Simulation summary

crystal, space group, system, method, DOS near E_F (about ±0.4 eV) [states/eV per atom]
Ba2AgZn3, Fmmm, "Au_Ag center, 1 of 4 replaced", r2SCAN+SOC, 0.687